- Zn4Au5Si (space group P4/mmm): DFT-PBEsol electronic DOS in a window of about ±0.2 eV centered on the Fermi energy 0.245 states/eV per atom, Hill-averaged shear modulus GH 25.12 GPa, E_Hill 71.02 GPa, elastic modulus C11 144.6 GPa, elastic modulus C12 126.0 GPa, elastic modulus C13 134.1 GPa
- BiBaN3 (space group Pm-3m): LAK electronic DOS in a window of about ±0.2 eV centered on the Fermi energy 1.154 states/eV per atom
- InCuAu4 (space group F-43m): DFT (LDA) electronic DOS in a window of about ±0.2 eV centered on the Fermi energy 0.395 states/eV per atom
- Co7Ti (space group P-6m2), (0001) plane strained biaxially by +1.5%: v2-sregTM (remark: doubtful) electronic DOS in a window of about ±0.2 eV centered on the Fermi energy 1.037 states/eV per atom, spin polarization around the Fermi energy -64.70 %, largest atomic spin magnetic moment 1.653 Bohr magnetons
- Ag2PdSe (space group Cmcm): DFT-r2SCAN electronic DOS in a window of about ±0.2 eV centered on the Fermi energy 0.123 states/eV per atom
- Ga2In3P5 (space group R-3m): DFT-PBEsol electronic DOS in a window of about ±0.2 eV centered on the Fermi energy 0.479 states/eV per atom
- Ti2TaS2Se4 (space group Cm): HSE06+D3(BJ) electronic DOS in a window of about ±0.2 eV centered on the Fermi energy 0.343 states/eV per atom
- Pt2Zr3Si4 (space group C2/m), (010) biaxial strain, ε∥ = +1.5%, ε⊥ = 0: TASK electronic DOS in a window of about ±0.2 eV centered on the Fermi energy 0.258 states/eV per atom
- Ga7Cd (space group Fm-3m): TPSS electronic DOS in a window of about ±0.2 eV centered on the Fermi energy 0.294 states/eV per atom
- Sn3Pu (space group Pm-3m): PBEsol+SOC (remark: not the ground state) electronic DOS in a window of about ±0.2 eV centered on the Fermi energy 1.524 states/eV per atom, largest atomic spin magnetic moment 4.680 Bohr magnetons, max. abs. orbital moment on a single atom 2.131 Bohr magnetons
- B2 RuGa (space group Pm-3m), +1.5% biaxial strain in the (001) plane: DFT (LDA) electronic DOS in a window of about ±0.2 eV centered on the Fermi energy 0.905 states/eV per atom, avg. Fermi velocity vF 4.810 10⁵ m/s
- Au2ScYSi2 (space group P3m1), using the YScAu2Ge2 cell parameters: rev-vdW-DF2 (remark: doubtful: the average over energy may be far from the value at the Fermi level itself, and can even change the other way) electronic DOS in a window of about ±0.2 eV centered on the Fermi energy 0.308 states/eV per atom
- IrFe5 (space group Cmmm), at 7.5 GPa: DFT (LDA) electronic DOS in a window of about ±0.2 eV centered on the Fermi energy 1.012 states/eV per atom, spin polarization around the Fermi energy 18.03 %, largest atomic spin magnetic moment 2.381 Bohr magnetons
- SnIn2Cu3 (space group Amm2): DFT-PBEsol electronic DOS in a window of about ±0.2 eV centered on the Fermi energy 0.357 states/eV per atom
- GaAg7 (space group Fmmm): DFT-r2SCAN electronic DOS in a window of about ±0.2 eV centered on the Fermi energy 0.271 states/eV per atom
- Ca2HfNb3Ir4 (space group C222), at 4 GPa: LAK electronic DOS in a window of about ±0.2 eV centered on the Fermi energy 0.338 states/eV per atom
- Mn2Sb3 (space group R-3c): DFT-PBEsol electronic DOS in a window of about ±0.2 eV centered on the Fermi energy 0.731 states/eV per atom, spin polarization around the Fermi energy -28.67 %, largest atomic spin magnetic moment 1.774 Bohr magnetons
- V3W2C2N3 (space group R3m): N12 electronic DOS in a window of about ±0.2 eV centered on the Fermi energy 0.657 states/eV per atom
- MnTe2 (space group Cmce), (001) biaxial strain, ε∥ = +1.6%, ε⊥ = 0: DFT (LDA) electronic DOS in a window of about ±0.2 eV centered on the Fermi energy 0.734 states/eV per atom, spin polarization around the Fermi energy -48.68 %, largest atomic spin magnetic moment 2.384 Bohr magnetons, strain-induced change in total energy 3.821 meV atom⁻¹, mean in-plane stress σ∥ (positive = tensile) 1.618 GPa; vs measured: unstrained MnTe2 (pyrite, Pa-3): ordered moment 5 μB (for Mn)
- NiCu3Se2S2 (space group Cmm2): optB88-vdW electronic DOS in a window of about ±0.2 eV centered on the Fermi energy 0.787 states/eV per atom
- SnAu2Ga2 (space group P3m1): LAK electronic DOS in a window of about ±0.2 eV centered on the Fermi energy 0.405 states/eV per atom
- full-Heusler SnNi2Lu, using the UNi2Sn cell parameters: N12 electronic DOS in a window of about ±0.2 eV centered on the Fermi energy 0.631 states/eV per atom, avg. Fermi velocity vF 4.015 10⁵ m/s, largest atomic spin magnetic moment 0.000 Bohr magnetons
- In3AuNi (space group P2/m): DFT-r2SCAN electronic DOS in a window of about ±0.2 eV centered on the Fermi energy 0.307 states/eV per atom
- Pb4PdPtCa2 (space group Amm2), using the Ba2PtPdPb4 cell parameters: DFT-PBEsol electronic DOS in a window of about ±0.2 eV centered on the Fermi energy 0.454 states/eV per atom
- Ge3Si4C3 (space group R3m), at 1.5 GPa: DFT-PBEsol electronic DOS in a window of about ±0.2 eV centered on the Fermi energy 0.182 states/eV per atom
- CrGeO3 (space group Pmma), non-spin-polarized: DFT (LDA) electronic DOS in a window of about ±0.2 eV centered on the Fermi energy 0.435 states/eV per atom, ΔE vs. ferromagnetic start -510.6 meV per Cr atom
- AlCu2Sr2 (space group R-3m), (0001) plane strained biaxially by -1.2%: DFT-HSE06 electronic DOS in a window of about ±0.2 eV centered on the Fermi energy 0.505 states/eV per atom
- W2B (space group I4/mcm): DFT-HSE06 electronic DOS in a window of about ±0.2 eV centered on the Fermi energy 0.424 states/eV per atom
- Al3ZnPt4Y2 (space group P-4m2): SCAN electronic DOS in a window of about ±0.2 eV centered on the Fermi energy 0.445 states/eV per atom
- Ni5Co (space group Cmmm): DFT-PBEsol electronic DOS in a window of about ±0.2 eV centered on the Fermi energy 1.373 states/eV per atom, spin polarization around the Fermi energy -77.44 %, largest atomic spin magnetic moment 1.713 Bohr magnetons, magnetocrystalline anisotropy per atom (positive favours an easy axis over an easy plane) 0.003 meV atom⁻¹, magnetocrystalline anisotropy energy density (positive for an easy axis) 0.043 MJ/m³, orbital magnetic moment μL of the most magnetic species 0.084 Bohr magnetons
- In2TaZr3C2 (space group P3m1): DFT-HSE06 electronic DOS in a window of about ±0.2 eV centered on the Fermi energy 0.273 states/eV per atom, Hill-averaged shear modulus GH 92.46 GPa, E_Hill 228.3 GPa, elastic modulus C11 264.1 GPa, elastic modulus C12 71.91 GPa, elastic modulus C13 92.80 GPa
- CrV3P4 (space group Pm), +2% biaxial strain in the (001) plane, other dimensions held: DFT-PBEsol electronic DOS in a window of about ±0.2 eV centered on the Fermi energy 0.562 states/eV per atom, strain-induced change in total energy 11.60 meV atom⁻¹, mean in-plane stress σ∥ (positive = tensile) 7.057 GPa